First-principles data

antiferrodistortive SrTiO3, point defect Ru_Ti, charge -1, spin 1/2, about C4h symmetry, nucleus: Ru with 6 O at 1.99 to 2.03 Å, part of the defect and with the most spin
functional: r²SCAN on HSE06 geometries
remark: not checked against measurements; some of the distortion may be the host's own
¹⁰¹Ru nuclear quadrupole coupling constant e²qQ/h: -141 MHz